{"compound": "GaAs(100)-(2×2), ending in As-S pairs", "system": "recoil ejection of Ga from the surface, 0 K, 1.28 nm² cell, Ga kicked outward along the normal, 3 Ga-As and 1 Ga-S bonds to the surface, 1.50 Å below the topmost atom", "method": "DFT-r2SCAN", "mean d_Ga-As to the surface prior to the kick [Å]": 2.48, "Ga–S distance (bond to the surface, before recoil) [Å]": 2.44, "Bader partial charge on the recoil gallium atom before it is kicked [e]": 0.77, "mean Bader charge on the bonded As neighbors before the kick [e]": -0.51, "mean Bader charge on the bonded S neighbors before the kick [e]": -0.76}